Simulation summary

Formula; Space group; Theory; Remark; Enthalpy of mixing ΔH_mix from the I4/m end members Au4Al and Ag4Al [meV atom⁻¹]
Ag2Au2Al; C2/m; HISS; doubtful: the cell and its end members may not have kept one structure; -46.34